Simulation summary

formula  symmetry  case  method  result
FePtNi2  Cmmm  -  DFT (PBE)  near-Fermi-level density of states (DOS, window half-width ≈ 0.4 eV) 1.009 states/eV per atom; spin polarisation near the Fermi level -53.29 %; highest spin moment of any atom 2.889 μ_B
trigonal Zr10Al6O  P-31m  neutral Al vacancy defect (Vac_Al), 34-atom supercell  DFT (PBE)  near-Fermi-level density of states (DOS, window half-width ≈ 0.4 eV) 0.871 states/eV per atom